Q: What does r²SCAN give for Ir2MgSr3O9 in #164?
A: The enthalpy of formation is -2.15 eV atom⁻¹.